First-principles data

When an O atom (bonded to 3 In and 1 Ga; 3.67 Å from the defect) at an O vacancy holding two H (charge 0; as two H on metals; the missing O was bonded to 2 In and 2 Zn; nearest metals Zn at 2.0 Å, In at 2.1 Å, In at 2.2 Å, Zn at 2.5 Å and Zn at 3.4 Å) in amorphous indium gallium zinc oxide with an atomic ratio of In:Ga:Zn = 2:1:1 is calculated with HSE06 on r2SCAN geometries (remark: such values missed their lab check; a learned potential made the glass), the C_Q(¹⁷O) is 3.29 MHz.

When the surface reaction TiHBr₃(ads) + H(ads) → TiBr₃(ads) + H₂(ads) on γ-TiAl(110), Al-terminated is calculated with harmonic transition-state theory on optB88-vdW//rev-vdW-DF2 (remark: the same calculation in rev-vdW-DF2 missed its lab check on barriers; the saddle is only one stage's, and another may be higher; a lower path, on which other bonds change too, may exist; DFT didn't follow the whole path), the 200 °C forward rate constant per site at unit coverages, log10(k/s⁻¹) is -2.0, the 300 °C forward rate constant per site at unit coverages, log10(k/s⁻¹) is 0.7, the 400 °C forward rate constant per site at unit coverages, log10(k/s⁻¹) is 2.6 and the log10(k_rev/s⁻¹) at 300 °C, per site at unit coverages is 5.8.